Compound; System; Method; Remark; E_seg at the most stable site vs. the same site type in bulk CoSi2 (negative if bound) [eV]
Mg substituting for Co at the Σ11 (113)[1-10] symmetric tilt grain boundary in fluorite CoSi2; segregant areal density 1.07 nm^-2; RPBE; not checked against measurements; -2.22